First-principles data

With DFT (LDA), we obtain for the (110) surface of MgRuIrSn (F-43m) (6.7 Å film) (remark: doubtful: it includes the strain energy of another functional's geometry) a γ_surf of 2.12 J/m^2. Calculations on the (010) surface of Tl2Cu2HfSe4 (C2/m) (3.8 Å film) with DFT (PBEsol) yield a γ_surf of 0.32 J/m^2. Calculations on the (001) magnesium germanium nitride surface (P21/c) (8.3 Å thick layer) with PET-OMat-S+D3(BJ) (machine-learned potential) yield a γ_surf of 2.13 J/m^2. With DFT (LDA), we obtain for the (11-20) copper indium sulfide surface (R3m) (3.9 Å thick layer) (remark: doubtful: it includes the strain energy of another functional's geometry) a γ_surf of 0.45 J/m^2. Calculations on the (010) surface of Fe3Si4 (C2/m) (3.6 Å film) with SevenNet-l3i5 (machine-learned potential) yield a γ_surf of 2.09 J/m^2. Calculations on the (110) COTi4 surface (I41md) (9.9 Å thick layer) with hybrid DFT (HSE06) (remark: doubtful: it includes the strain energy of another functional's geometry) yield a γ_surf of 2.89 J/m^2. Calculations on the (11-20) AgGaZn2 surface (R3m) (5.8 Å thick layer) with hybrid DFT (HSE06) (remark: doubtful: it includes the strain energy of another functional's geometry) yield a γ_surf of 0.71 J/m^2. Calculations on the (001) calcium diselenite surface (C2/c) (10.7 Å thick layer) with DFT (r2SCAN) yield a γ_surf of 0.25 J/m^2. Calculations on the (100) surface of LaBiO2Te (I4mm) (6.1 Å film) with DFT (PBEsol) yield a γ_surf of 0.95 J/m^2. With DFT (r2SCAN), we obtain for the (100) LaSiZr surface (P4/nmm) (4.3 Å thick layer) a γ_surf of 1.20 J/m^2. With hybrid DFT (HSE06), we obtain for the (101) surface of Zr2Ni2Sb (P4/mbm) (9.6 Å film) (remark: doubtful: it includes the strain energy of another functional's geometry) a γ_surf of 1.73 J/m^2. With DFT (r2SCAN), we obtain for the (11-20) thallium hexafluorogermanate surface (P-3m1) (11.6 Å thick layer) a γ_surf of 0.24 J/m^2.